Q: What does MACE-MPA-0 (machine-learned potential) give for MoSi5Ge6 in P3m1?
A: The volume is 22 A^3/atom.

Task: estimate the MS-PBEl result for Zr3C2N in I4/mmm.
Answer: volume 13 A^3/atom

Q: What does r²SCAN give for Nb2Ru in I4/mmm?
A: The room-temperature resistivity is 30 micro-ohm cm.

Task: estimate the PBEsol result for ZrPt2Ag in P4/mmm.
Answer: E_form -0.7 eV/atom